First-principles data

a-InGaZnO₄ model prepared by cooling at 270 K/ps, Ga atom (bonded to 4 O at 1.81 to 1.91 Å) (the higher in coupling of 2 such), defect-free quenched configuration #6 by HSE06 on r2SCAN geometries (remark: such values missed their lab check; a learned potential made the glass) => quadrupole coupling C_Q of ⁷¹Ga 19.1 MHz